DFT results

Within DFT (LDA), Al3B5As8 [Cm, #8] is found to have a volume of 16.9 Å³/atom.